With RPBE on rescaled PBEsol geometries, we obtain for the open step along [11$\bar{2}$] on the Ti-terminated (111) surface of TiN (space group No. 225) (monolayer-high unreconstructed step from the (7 11 9) vicinal surface, terrace width 13.4 Å, most stable edge termination in PBEsol for μ midway between the elemental limits, lowest-coordinated edge atom Ti (CN 3), N excess of 1 per step period over bulk plus terraces) (remark: such dipoles came out smaller than the few measured ones) a step-induced dipole moment μ per edge repeat (μ > 0 lowers the work function) of 0.895 D.

With RPBE on rescaled PBEsol geometries, we obtain for the [010]-oriented step edge on the (100) face of Co (space group No. 225) (non-reconstructed (401) vicinal slab, 1 ML step height, 6.9 Å terrace width) (remark: such dipoles came out smaller than the few measured ones) a step-induced dipole moment μ per edge repeat (μ > 0 lowers the work function) of 0.127 D.

Calculations on the open ledge with line direction [11$\bar{2}$] on the (111)-oriented surface of Ni (space group No. 225) (non-reconstructed (354) vicinal slab, 1 ML step height, 9.8 Å terrace width) with RPBE on rescaled PBEsol geometries (remark: such dipoles came out smaller than the few measured ones) yield a step-induced dipole moment μ per edge repeat (μ > 0 lowers the work function) of 0.290 D.

With PBEsol, we obtain for the open ledge with line direction [1$\bar{1}$00] on the (0001)-oriented surface of Ti (space group No. 194) (vicinal (1 1 $\bar{2}$ 11), 8.0 Å terraces, step height 1 ML, no reconstruction, avg. of 2 alternating steps) (remark: such dipoles came out smaller than the few measured ones) a step-induced dipole moment μ per edge repeat (μ > 0 lowers the work function) of 0.742 D.

With r²SCAN+rVV10 on rescaled PBEsol geometries, we obtain for the step along [0-11] (that of faces tilted towards (100)) on the (211) surface of W (space group Im-3m) (unreconstructed, one layer high, from the vicinal (411) surface with terraces 4.6 Å wide) (remark: such dipoles came out smaller than the few measured ones) a step-induced dipole moment μ per edge repeat (μ > 0 lowers the work function) of 0.167 D.